Computed values

tetragonal La2Fe3Ga14 (space group #107) was studied in r2SCAN meta-GGA, where its bulk modulus B0 equals 83 GPa.
Within r2SCAN meta-GGA, triclinic AgZrO3 (space group #2) is found to have an E_form of -2.1 eV atom⁻¹.
Within r2SCAN meta-GGA, BeAlZrBO6 (space group P-1) is found to have a G-modulus of 144 GPa and a modulus of elasticity in tension of 357 GPa.
tetragonal Zr2TaW2C3 (space group #139) was studied in r2SCAN meta-GGA, where its E_form equals -0.7 eV atom⁻¹.
Within HSE06+D3, GeSb2Se5 (space group P21/m) is found to have a calculated bandgap energy of 1.0 eV.
Within r2SCAN meta-GGA, Mg4TaN4 (space group C2/m) (remark: the magnetic order is undecided) is found to have a total magnetic moment per atom of 0.0 Bohr magnetons per atom.
Within r2SCAN meta-GGA, orthorhombic V4Si (space group #31) is found to have an atomic volume of 13 A^3/atom.
Within r²SCAN+rVV10, orthorhombic Mo3S7 (space group #63) is found to have an atomic volume of 21 A^3/atom.